[DFT (r2SCAN)] MoWTa3 (P-1, #2): Fermi-level density of states g(EF) in the presence of SOC = 0.82 per eV per atom
[DFT (r2SCAN)] Pt5CaSi3 (Cmcm, #63): ⟨q_Bader⟩(Ca) = 1.52 e, ⟨q_Bader⟩(Pt) = -1.06 e, ⟨q_Bader⟩(Si) = 1.26 e
[DFT (r2SCAN)] NbBa4As4 (P42/nmc, #137): TC = 95 K, TMF = 118 K, ΘCW = 118 K, magnon energy bandwidth = 93 meV
[DFT (r2SCAN)] ZnNi3Hf2 (P4mm, #99): formation energy = -0.40 eV/atom
[r2SCAN+U] CuY2Ge4O12 (P-1, #2): magnetisation μ0M = 0.046 T
[hybrid DFT (HSE06)] AgRbSe (P63/mmc, #194): calculated energy gap = 1.13 eV
[DFT (r2SCAN)] Rh2GaAl (Pmma): ωp = 4.75 eV, root-mean-square Fermi velocity = 6.80 ×10⁵ m/s, interconnect figure of merit ρλ = 17.1 ×10⁻¹⁶ Ω m², ωp,min = 4.56 eV, maximum Drude plasma frequency = 4.95 eV, resistivity scaling figure of merit ρλ for the best axis = 15.7 ×10⁻¹⁶ Ω m²
[DFT (r2SCAN)] Au2Ag (I41/amd, #141): lightness (L*) = 91, CIE a* = 2, b* value = 37, chroma C* = 37
[r2SCAN+rVV10] La8SbAs3Te4 (R-3m, #166): volume-normalized absorption cross section of a small nanosphere in water (400–700 nm) = 8.3 μm²/μm³, volume-normalized absorption cross section of a small nanosphere in water (700–1350 nm) = 16 μm²/μm³
[DFT (r2SCAN)] FeCoAlSi (F-43m): log-log slope of magnetic moment versus volume = 10.9, bulk modulus = 207 GPa
[DFT (r2SCAN)] Nb2TiHfC4 (P2/m, #10): optical reflectivity R at 450 nm = 42 %, optical reflectivity R at 550 nm = 33 %, optical reflectivity R at 633 nm = 31 %, optical reflectivity R at 650 nm = 31 %
[DFT (r2SCAN)] TiN (R3m, #160): ε′(633 nm) = -5.4, absorptive part ε2 of the complex permittivity for 633 nm light = 17